Computed values

CH4 on a fluorinated rutile TiO2(110) slab with 5.2 terminal and 5.2 bridging F per square nanometre, molecular adsorption, coverage 0.87 nm⁻² | ωB97M-V//r2SCAN+rVV10 (remark: not checked against measurements; depends on the slab's thickness; the surface is metastable, as it has a lower form) | energy of adsorption, negative when adsorption is favorable -0.14 eV